We ran HSE06, on the structure from r2SCAN+U on Na2CuTiO4 [P-1, #2] and found that its ε_inf is 3.92.
When CaZnSnP2 [P63mc] is calculated with r2SCAN+rVV10, the E_form is -0.69 eV/atom.
When CrVO2(OH)2 [Pm, #6] is calculated with HSE, the computed smallest direct gap is 3.21 eV.
When SiAs12O20 [I-4, #82] is calculated with HSE, the atomic volume is 18.8 Å³ per atom.